Computed values

HSE06@PBE run on novgorodovaite (CaCH2O3Cl), Te_Cl center, 1 in 4 (remark: doubtful) finished: calculated widest gap near the Fermi level = 1.686 eV
PBE run on MgHgS2 (R3m, no. 160), (11-20) facet, 8.3 Å film finished: calculated band gap = 1.71 eV
r2SCAN run on selenium (Se) (P3121, no. 152), H_i^{×} center, 27-atom cell, from the pure elements (remark: doubtful: it includes the strain energy of another functional's geometry) finished: formation energy = 1.36 eV
WC run on InGa2Al3As6 (Cm, no. 8) finished: calculated band gap = 0.88 eV